Calculated properties

Within DFT (r2SCAN), monoclinic Mg3Y2Lu2Co2 (P2/m, No. 10) is found to have a DOS within ~0.4 eV of E_F of 0.812 states/eV per atom.

ZrAg2Ga (Fm-3m) was studied in DFT (r2SCAN), where its lowest optical phonon frequency at Γ (imaginary shown as negative) equals 113.2 cm^-1.

TiNb4Pt3 (Cmmm) was studied in DFT (PBEsol), where its DOS within ~0.2 eV of E_F equals 0.846 states/eV per atom.

Within SCAN, tetragonal Pd7In (I4/mmm, No. 139) (at 5 GPa) is found to have a DOS within ~0.2 eV of E_F of 1.162 states/eV per atom.